Q: What does r2SCAN give for CdCa₄SrSe₆ (C2/m, no. 12) ((010) in-plane biaxial strain of -1.2%)?
A: The lowest optical phonon at the zone centre (negative if imaginary) is 53.71 cm⁻¹, the mean electronic relative permittivity is 5.523 and the long-wavelength refractive index (mean over directions) is 2.350.